Calculated properties

Q: What does r2SCAN give for Mg2Zn4SbAs3 (Cm, No. 8) (remark: doubtful: it includes the strain energy of another functional's geometry)?
A: The MgZn2As2–MgZn2Sb2 mixing energy (P-3m1 endmembers as reference) is 19.68 meV atom⁻¹.